Compound & Symmetry & System & Functional & Remark & Total spin moment m$_s$ of the cell [Bohr magnetons] & Maximum atom-resolved spin moment [Bohr magnetons] \\
\hline
Al3PAs2 & C222 & neutral As vacancy (site 2 of 3), 24-atom cell & DFT (LDA) & doubtful & 0.013 & 0.001 \\
Cu$_3$TeS$_3$Cl & No. 8 & point defect O$_{Cl}$, doped at 1 in 4, biaxially strained by +0.5% in the (11$\bar{2}$0) plane & DFT (PBE) & doubtful & 0.406 & 0.072 \\
ScInN$_2$ & No. 12 & neutral point defect V$_{Sc}$, 32-atom simulation cell & DFT (PBEsol) & doubtful: the moment doesn't fit the electron count, so bands are partly filled on this k-mesh & 1.707 & 0.201 \\
SnGeSe$_4$ & No. 82 & point defect In$_{Sn}$, on 1 of 5 sublattice sites & DFT (PBEsol) & - & 0.925 & 0.115 \\
SiGe$_5$N$_8$ & No. 9 & neutral point defect V$_{N}$ (site 5 of 8), 28-atom simulation cell & DFT (PBEsol) & doubtful & 0.499 & 0.046 \\
Li2TaNbO6 & R3 & Mo substituting for Ta, 1 in 4 & DFT (PBEsol) & doubtful & 0.333 & 0.129 \\
ZrPtS2Se2 & - & I substituting for S (next to 1 Pt and 2 Zr) in a sheet, 8.33% I & DFT (r2SCAN) & - & 1 & 0.244 \\
Mo$_4$SSe$_4$Te$_3$ & No. 156 & neutral point defect V$_{S}$, 48-atom simulation cell & PBE+D3(BJ) & doubtful & 0.250 & 0.059 \\
Sc$_2$InN$_3$ & No. 71 & point defect Ge$_{N}$ (site 1 of 2), on 1 of 15 sublattice sites & DFT (r2SCAN) & - & 1 & 0.224 \\
Ge$_3$Si & No. 156 & neutral point defect V$_{Ge}$ (site 2 of 9), 48-atom simulation cell & DFT (PBEsol) & doubtful & 0.222 & 0.045 \\
GeSiO$_4$ & No. 65 & point defect N$_{O}$ (next to 1 Ge and 2 Si), 12.5% N doping, +2% biaxial strain in the (001) plane ({001} in the parent tetragonal cell) & AM05 & - & 0.992 & 0.800 \\
γ-Ge3N4 & Fd-3m & In substituting for Ge (4-fold site), 8.33% In & DFT (LDA) & doubtful: the moment doesn't fit the electron count, so bands are partly filled on this k-mesh & 0.800 & 0.098 \\
GaB$_2$As$_3$ & No. 156 & point defect Si$_{B}$ (site 1 of 2), on 1 of 8 sublattice sites & PBE0 & doubtful & 0.499 & 0.025 \\
GeSi$_3$ & No. 156 & neutral point defect V$_{Si}$ (site 7 of 9), 36-atom simulation cell & DFT (PBEsol) & doubtful & 0.374 & 0.025 \\
ZnS & No. 8 & point defect Cu$_{Zn}$ (site 5 of 5), on 1 of 15 sublattice sites & DFT (r2SCAN) & doubtful: the moment doesn't fit the electron count, so bands are partly filled on this k-mesh & 0.715 & 0.244 \\
ThCN & C2/m & Ba substituting for Th, 1 in 8 & DFT (PBEsol) & doubtful: the moment doesn't fit the electron count, so bands are partly filled on this k-mesh & 1.331 & 0.145 \\
SnSSe & P3m1 & P substituting for S (site 2 of 2), 1 in 8 & PBEsol+D3(BJ) & doubtful & 0.074 & 0.018 \\
Cu$_2$WS$_4$ & - & point defect As$_{S}$ in a sheet, 25% As doping & DFT (r2SCAN) & - & 1 & 0.223 \\
ZrO$_2$ & No. 68 & point defect N$_{O}$, 6.25% N doping, -3.6% biaxial strain in the (110) plane & DFT (PBE) & - & 1 & 0.518 \\
zinc-blende CdSe & No. 216 & point defect In$_{Cd}$, on 1 of 16 sublattice sites & DFT (r2SCAN) & doubtful: the moment doesn't fit the electron count, so bands are partly filled on this k-mesh & 0.750 & 0.155 \\
HfZrSi$_2$O$_8$ & No. 119 & neutral point defect V$_{Si}$ (site 2 of 2), 36-atom simulation cell & DFT (PBE) & - & 4 & 0.693 \\
Bi$_2$Te$_2$Se & - & neutral point defect Bi$_{Te}$ in a sheet, supercell of 35 atoms at an in-plane biaxial strain of -1% & DFT (LDA) & doubtful: the moment doesn't fit the electron count, so bands are partly filled on this k-mesh & 0.866 & 0.182 \\
β-Si$_3$N$_4$ & - & neutral point defect N$_{i}$, 28-atom simulation cell & DFT (r2SCAN) & - & 1 & 0.316 \\
K$_3$CO$_3$F & No. 167 & neutral point defect V$_{F}$, 32-atom simulation cell & PBEsol+D3 & - & 1 & 0.144 \\